[r²SCAN+rVV10] bare Ge(100), with buckled dimers (p(2×2)), reaction SiCl4 → SiCl3* + Cl*, 1.28 nm² cell (remark: this method missed its lab check on barriers; a lower path may exist): activation barrier from the adsorbed state = 0.44 eV, apparent activation energy relative to the separated reactants = 0.01 eV
[ωB97M-V//r²SCAN+rVV10] acetic acid adsorbed on a free monolayer of WS2, coverage 0.72 per nm², intact (remark: not checked against measurements): adsorption energy, defined as E(adsorbate/surface) − E(surface) − E(free adsorbate) = -0.36 eV